First-principles data

Task: estimate the rev-vdW-DF2 result for Ti₃ZrS₃Se₅ (space group Cm).
Answer: density of states within about 0.4 eV of the Fermi energy 0.319 states/eV per atom

Q: What does WC give for CsMg3CdBi3 (space group Pmm2) (remark: doubtful: it includes the strain energy of another functional's geometry)?
A: The E_form is -0.33 eV atom⁻¹.

Q: What does LDA give for TiCoNiAl (space group P4₂22)?
A: The density of states within about 0.4 eV of the Fermi energy is 0.856 states/eV per atom.

Q: What does r²SCAN give for Ba₂PtHgN (space group P4/mmm)?
A: The density of states within about 0.2 eV of the Fermi energy is 0.676 states/eV per atom.

Task: estimate the MS-B86bl result for YRuPO (space group P4/nmm) (under biaxial strain of +1% in the (001) plane).
Answer: density of states within about 0.2 eV of the Fermi energy 0.302 states/eV per atom

Task: estimate the HSE06 result for C₁₀H₁₆N₂O₈Pd (space group P1).
Answer: calculated min. direct gap 4.386 eV

Task: estimate the LDA result for Tl2O (space group R-3m) (-0.75% uniaxial strain along [11-20]) (remark: doubtful: the gap is so narrow that the bands may be inverted).
Answer: hole conductivity effective mass (directional harmonic mean) 0.304 m_0

Task: estimate the PBEsol result for FeAuSb₄ (space group P2/m) (under biaxial strain of -3% in the (001) plane).
Answer: average volume per atom 21.5 Å³/atom